First-principles data

Calculations on IrAs3 (Im-3) with r²SCAN yield a modulus of rigidity (G) of 97 GPa and a Young modulus of 238 GPa. Calculations on Zn2Mo3O8 (P63mc) with r2SCAN+U+rVV10 yield a modulus of rigidity (G) of 76 GPa and a Young modulus of 202 GPa. With r²SCAN, we obtain for MnGa2 (P-1) a modulus of rigidity (G) of 26 GPa and a Young modulus of 71 GPa. With r²SCAN, we obtain for Pd5AgTe (P4/mmm) a modulus of rigidity (G) of 40 GPa and a Young modulus of 110 GPa. Calculations on Ba3MgSn3 (C2/m) with r2SCAN+rVV10 yield a modulus of rigidity (G) of 21 GPa and a Young modulus of 53 GPa. With r²SCAN, we obtain for Co5SiB2 (I4/mcm) a modulus of rigidity (G) of 103 GPa and a Young modulus of 271 GPa. Calculations on La3InTe2 (Immm) with r2SCAN+rVV10 yield a modulus of rigidity (G) of 27 GPa and a Young modulus of 70 GPa. With r²SCAN, we obtain for La3TeS2 (P-3m1) a modulus of rigidity (G) of 36 GPa and a Young modulus of 93 GPa.